DFT results

## Ta Σ5(210) with two N
PBE results
grain boundary segregation energy: -0.459 eV per solute
Rice–Wang embrittling potency: -0.407 eV per solute
segregation energy of the least strongly bound solute atom: -0.397 eV

## Cu Σ5(310) with Zr
Our DFT code (PBE) results
grain boundary segregation energy: -1.63 eV per solute
Rice–Wang embrittling potency: -1.46 eV per solute
segregation energy of the least strongly bound solute atom: -1.63 eV
expansion normal to the grain boundary: 1.13 angstrom

## C-segregated Σ5(310) GB in V
PBE results
grain boundary segregation energy: -1.52 eV per solute
Rice–Wang embrittling potency: -1.20 eV per solute
segregation energy of the least strongly bound solute atom: -1.52 eV
expansion normal to the grain boundary: 0.234 angstrom

## Y-segregated Σ5(310) GB in Cu
VASP (PBEsol) results
grain boundary segregation energy: -2.13 eV per solute
Rice–Wang embrittling potency: -0.547 eV per solute
segregation energy of the least strongly bound solute atom: -2.13 eV
expansion normal to the grain boundary: 1.35 angstrom

## Nb Σ3(111) GB + B
PBE results
grain boundary segregation energy: -1.41 eV per solute
Rice–Wang embrittling potency: -1.11 eV per solute
segregation energy of the least strongly bound solute atom: -1.41 eV
expansion normal to the grain boundary: 0.342 angstrom

## V Σ3(111) GB + Ni
PBE results
grain boundary segregation energy: -0.349 eV per solute
Rice–Wang embrittling potency: -0.082 eV per solute
segregation energy of the least strongly bound solute atom: -0.349 eV
expansion normal to the grain boundary: 0.459 angstrom

## B-segregated Σ5(210) GB in Fe
Our DFT code (PBE) results
grain boundary segregation energy: -2.75 eV per solute
Rice–Wang embrittling potency: -1.07 eV per solute
segregation energy of the least strongly bound solute atom: -2.75 eV
expansion normal to the grain boundary: 0.523 angstrom